DFT results

[PBEsol on HSE06 geometries] α-Al2O3 [R-3c], interstitial O next to interstitial O, charge +1, spin 1/2, about C1 symmetry, nucleus: Al with 6 O at 1.77 to 1.98 Å, 1.77 Å from the atom with the most spin (remark: the isotropic part lacks core polarization): ²⁷Al Fermi contact coupling A_iso = -16.7 MHz, b(²⁷Al) = (A∥ − A_iso)/2 = 1.07 MHz